Calculated properties

Calculations on the Ni5Ge3(001) surface [#15] (sites: 2) with the study of adsorption in the RPA (on RPBE's orbitals and structures) yield a ΔE_RPA(top − best non-top site) for CO of -0.05 eV.
With DFT (r2SCAN), we obtain for the Sm2ErGa2(110) surface [#127] a specific surface energy of 1.4 J/m².
With r²SCAN+rVV10, we obtain for the Th2CN(10-14) surface [#166] a specific surface energy of 1.2 J/m².
Calculations on SrCrHf7O16 [#1] with PBE0 yield a theoretical band gap Eg of 5.1 eV.
Calculations on CsCl-type RhZn with MS2 yield an E_form of -0.4 eV/atom.
With r²SCAN+rVV10, we obtain for the Ti3GeN(130) surface [#63] a specific surface energy of 2.0 J/m².
With r²SCAN+rVV10, we obtain for CsLaCdS3 [Cmcm] a D_calc of 4.36 g/cm^3, a decomposition energy ΔEd (compound minus competing phases) of 6 meV/atom and a cohesive energy of the solid of 4.32 eV/atom.
Calculations on Ca2Mg2P3 [#12] with hybrid DFT (HSE06) yield a theoretical band gap Eg of 1.2 eV.